CuInTe2 [I-42d], Li substituting for Cu, 1 in 8 / optB86b-vdW / calculated energy gap between occupied and unoccupied states: 0.151 eV
ZrHf4S2Se8 [P3m1], neutral native Zr interstitial, supercell size: 45 atoms / r2SCAN+D3(BJ) (remark: doubtful) / total magnetization of the cell: 0.322 Bohr magnetons / maximum spin magnetic moment on a single atom: 0.051 Bohr magnetons
PtTiSnSe6 [P312] / r2SCAN+D3(BJ) / V/N: 24.0 Å³/atom
InZr4Sc (010) [Cmmm], 14.1 Å thin film / WC / calculated VBM–CBM gap: 0.00 eV
AgAuCl4, sheet / r2SCAN / ionisation energy: 7.00 eV
Zn2NiRh [Fm-3m], neutral missing Rh atom, supercell size: 32 atoms / r2SCAN / mean outward NN displacement Δr around the defect: -0.102 angstrom / greatest distance moved by any host atom: 0.102 angstrom
LaMg4Sr [F-43m] / v2-sregTM / electronic density of states near the Fermi level (within about 0.4 eV): 0.845 states/eV per atom
Rh3Ir3Mo2 [P-6m2], Fe incorporated on the Ir sublattice, 1 in every 9 substituted / HSE06 / electronic density of states near the Fermi level (within about 0.4 eV): 0.521 states/eV per atom / electron spin polarization in an energy window around EF: -3.85 % / total magnetization of the cell: 0.693 Bohr magnetons / maximum spin magnetic moment on a single atom: 3.196 Bohr magnetons
Ag3CdCa4 [Im-3m] / HISS / electronic density of states near the Fermi level (within about 0.4 eV): 0.588 states/eV per atom / alloy formation enthalpy from the Pm-3m parent compounds CaAg and CaCd: 15.02 meV atom⁻¹
Zn5VHf6 [Cmmm] / r2SCAN (remark: doubtful; without LO-TO splitting) / ω_max(Γ): 199 cm-1
Ga3Sc10Sb3 [P-62m], neutral native Sb interstitial, supercell size: 32 atoms / HSE06 / electronic density of states near the Fermi level (within about 0.4 eV): 0.566 states/eV per atom
AgSc3Mg2 [P4/mmm] / r2SCAN / unit-cell edge length a: 3.518 angstrom / c lattice constant: 10.69 angstrom / ρ: 3.659 g/cm^3 / average distance from each atom to its closest neighbor: 3.031 angstrom / average distance d_avg from Mg to the 14 nearest atoms: 3.290 angstrom
CuNiRu2 [P4/mmm] / PBEsol / minimum optical phonon frequency ω_min at the Γ point (imaginary modes negative): 120.8 cm-1
Ta2ScYO8 [P2] / PBEsol / E_onset (α = 10 μm⁻¹): 4.459 eV / reflectivity R(λ = 589 nm): 16.42 % / refractive index n (λ = 589 nm): 2.362 / extinction coefficient at 589 nm: 0.000 / refractive index n (λ = 193 nm): 2.050 / extinction coefficient at 193 nm: 1.485
Mo6C2AsP [Amm2] / PBEsol / electronic density of states near the Fermi level (within about 0.4 eV): 0.703 states/eV per atom / highest phonon frequency at q = 0 for the cell used in the calculation: 727.1 cm-1
Ag2CaGeF8 (010) [Cmmm], 11.4 Å thin film / HISS / electron affinity χ: 3.35 eV
Pb3SnPt12 [Im-3m] / vdW-DF2 / alloy formation enthalpy from the Pm-3m parent compounds Pt3Sn and Pt3Pb: 0.523 meV atom⁻¹
HfGe [Fm-3m], (001) surface, 21.5 Å film / WC (remark: doubtful: it includes the strain energy of another functional's geometry) / γ_surf: 1.07 J m-2
As2SSe2 [C2/m], Si incorporated on the As sublattice (6-fold site), 1 in every 12 substituted / r2SCAN+D3(BJ) (remark: doubtful) / unit-cell edge length a: 13.58 angstrom
Zr4GaSnN2 [P-6m2], neutral N vacancy, 32-atom cell / optB88-vdW / electronic density of states near the Fermi level (within about 0.4 eV): 0.513 states/eV per atom
Sn3GeS4Se4 [Pm], sheet, 1 layer / optB88-vdW / calculated VBM–CBM gap: 0.59 eV
CoIr3Si2 [Pmc21] / PBEsol+DMFT / calculated VBM–CBM gap: 0.00 eV
Al6Au3Sr2 [P-62m] / PBEsol / formation energy from the elements: -0.52 eV atom⁻¹
BiZr2As [P63/mmc], Mg incorporated on the Bi sublattice, 1 in every 8 substituted / r2SCAN / substitutional energy: 2.40 eV
Bi3ScSe4TeS [Cm] / LAK (remark: doubtful: it includes the strain energy of another functional's geometry) / formation energy from the elements: -0.62 eV atom⁻¹
potassium pentaselenide [C2/m] / PBEsol / V/N: 27.7 Å³/atom
Ti2AlO5 [Cmcm], (001) surface, 4.8 Å film / r2SCAN / electronic density of states near the Fermi level (within about 0.2 eV): 0.561 states/eV per atom
Al4Co2Ir (0001) [R-3m], 19.4 Å thin film / r2SCAN / electronic density of states near the Fermi level (within about 0.2 eV): 0.585 states/eV per atom
HgCd2S3 (010) [Cmc21], 3.6 Å thin film / r2SCAN / ionisation energy: 5.82 eV
CdAg2SiS3Se (010) [Cm], 11.7 Å thin film / HSE06 / electron affinity χ: 4.17 eV
Cd3LiKO4 [Cm], Hg incorporated on the Cd sublattice (site 2 of 3), dopant: Hg, 11.1% / HSE06 / calculated widest gap in the density of states around EF: 1.956 eV / calculated energy gap between occupied and unoccupied states: 1.956 eV
NbHf4S10 [C2/m], two-dimensional structure, 1L nanosheet / rVV10 / formation energy from the elements: -1.47 eV atom⁻¹